DFT results

Calculations on a (10-10)-oriented surface of Y3PtIn3Sn2 [P-62m, no. 189] (19.5 Å thin film) with r²SCAN yield a work function φ of 3.43 eV. With GGA-PBEsol, we obtain for the (100) surface of Pt3Pd7 [C2/m] (13.7 Å film) a work function φ of 5.10 eV.